DFT results

Compound; Space group; Case; Functional; Result
triclinic Ga2Al5IrO12 (100) surface; P-1; -; r²SCAN; surface energy γ 0.95 J m⁻²
monoclinic Ca2Al2S5; C2/c; -; HSE06; "theoretical minimum vertical gap between the valence and conduction bands 4.44 eV; crystallographic density Dx 2.37 g/cm³; ΔE vs. competing phases 76 meV/atom"
orthorhombic NaLaTa2O7; Imma; -; r²SCAN; average volume per atom 13.3 Å3/atom
K3Sc8S12; P2/m; -; r²SCAN; "crystallographic density Dx 2.82 g/cm³; cohesive energy Ec 5.14 eV per atom; DOS(EF) 0.293 per eV per atom"
Sc2FeCo5B2; P4/mbm; pair: Fe Sc; a learned potential; "lowest two-atom swap energy from a machine-learned potential (MLIP-relaxed cells, no DFT relaxation) 1.03 eV; energy above the parent crystal of the most favorable other chemical ordering, from a machine-learning interatomic potential in cells optimized by it and not by DFT (smallest cells, or any if clearly below the parent) 58 meV/atom"
monoclinic CdBe3S4 (40-3) surface; P21; -; r²SCAN+rVV10; surface energy γ 0.67 J m⁻²
triclinic Ni26Bi15S16; P1; -; r²SCAN+rVV10; formation enthalpy -0.30 eV per atom
Ba7Sr6Hg(O2)14; P-1; (032) surface; r²SCAN; VBM depth below vacuum 4.51 eV
monoclinic Ba7BiCu4Ir4O24; Pc; -; r²SCAN+U; "modulus of rigidity (G) 53 GPa; Young modulus 138 GPa"
monoclinic Ni2V2O7 (10-1) surface; P21/c; -; r²SCAN+U; surface energy γ 0.75 J m⁻²
orthorhombic LiYO2; Pnma; -; r²SCAN; formation enthalpy -3.17 eV per atom
tetragonal RbSr3N8; P4/nmm; -; r²SCAN+rVV10; "modulus of rigidity (G) 28 GPa; Young modulus 72 GPa"